DFT results

We ran r²SCAN+rVV10 on a sheet of MgPSe3 (R-3) (2 layers) and found that its average electron effective mass is 0.42 m_e.
When In2S3 (Pbam) is calculated with HISS, the average electron effective mass is 0.21 m_e.
When YLuO₃ (R3c) is calculated with r²SCAN+D3(BJ), the average electron effective mass is 0.48 m_e.
When ZnGa2PoTe3 (Cm) is calculated with DFT (LDA) (remark: doubtful: the gap is so narrow that the bands may be inverted), the average electron effective mass is 0.06 m_e.
We ran DFT-HSE06 on CuAgAl₂STe₃ (P1) and found that its average electron effective mass is 0.18 m_e.
When K₃H₂F (Immm) is calculated with DFT-HSE06, the average electron effective mass is 0.66 m_e.
When Cs6TaNbPo8 (P-43m) is calculated with DFT-PBEsol, the average electron effective mass is 0.78 m_e.
We ran DFT-r2SCAN on Ca₄BiTe₂Br (I4/mmm) (remark: doubtful) and found that its average electron effective mass is 0.38 m_e.
When Zn₂ZrTi₂SnO₁₀ (Cm) is calculated with DFT-r2SCAN (remark: doubtful), the average electron effective mass is 4.12 m_e.
We ran DFT-HSE06 on Fr₂Na₃I₅ (C2/m) and found that its average electron effective mass is 0.29 m_e.
We ran DFT (LDA) on Sr5N2S2 (C2/m) and found that its average electron effective mass is 0.27 m_e.
We ran rev-vdW-DF2 on ordered MoSe₀.₇₅Te₁.₂₅ (Cm) (remark: doubtful) and found that its average electron effective mass is 0.55 m_e.
We ran DFT-PBEsol on Sr2Cu2OSeF2 (P4mm) and found that its average electron effective mass is 0.27 m_e.
When InGa2TeSe2 (Cm) is calculated with HSE06+D3(BJ), the average electron effective mass is 0.14 m_e.
When a freestanding sheet of HfS₂ (R3̄m) (3L) is calculated with HSE06+D3, the average electron effective mass is 0.43 m_e.
When InPS₂Se₂ (C2) is calculated with DFT-r2SCAN, the average electron effective mass is 0.86 m_e.
We ran TASK on Al₃GaTeSeS₂ (Pm) and found that its average electron effective mass is 0.59 m_e.
We ran DFT-r2SCAN on a freestanding sheet of GeAs₂Te₄ (R3̄m) (1-layer slab) and found that its average electron effective mass is 0.06 m_e.
When a freestanding sheet of Bi₃Sb₃S₂Te₇ (P1) (2L) is calculated with optB86b-vdW, the average electron effective mass is 0.14 m_e.
When LaAlWO₆ (P312) is calculated with r²SCAN+D3(BJ), the average electron effective mass is 1.27 m_e.
When Sr₃CaGe₂O₈ (Amm2) is calculated with DFT-PBEsol (remark: doubtful: it relaxed to a cell whose proportions differ from the given one's by over 8%), the average electron effective mass is 0.40 m_e.
We ran DFT (LDA) on Hf₂MoWO₁₀ (Pm) and found that its average electron effective mass is 0.87 m_e.
We ran DFT-r2SCAN on Sr₂NiF₆ (P3̄m1) (remark: doubtful) and found that its average electron effective mass is 4.91 m_e.
We ran DFT-r2SCAN on BaSrAl₄S₈ (C222) and found that its average electron effective mass is 0.71 m_e.